{"compound": "Co", "space_group": "Fm-3m, No. 225", "system": "freestanding nanowire (growth direction [100], diameter 0.59 nm), 9 atoms in one repeat length", "method": "PBEsol", "remark": "not checked against measurements", "excess energy over the bulk crystal (0 K) [eV/atom]": 1.444, "excess energy per nominal surface area (0 K) [J/m²]": 3.27}
{"compound": "RuSi", "space_group": "Pm-3m, No. 221", "system": "self-supporting film (orientation (110), thickness 0.21 nm), 1 monolayer", "method": "RPBE on rescaled r²SCAN geometries", "remark": "not checked against measurements", "excess energy over the bulk crystal (0 K) [eV/atom]": 1.377, "excess energy per nominal surface area (0 K) [J/m²]": 1.80}